First-principles data

Q: What does TASK give for LiUN2(001) surface [I41/amd] (d_slab = 8.3 Å)?
A: The magnetic moment per atom is 0.2 μB/atom.

Task: estimate the r2SCAN+rVV10 result for an ultrathin sheet of MnNiSTe [R3m] (2-layer) (remark: doubtful).
Answer: magnetic moment per atom 0.9 μB/atom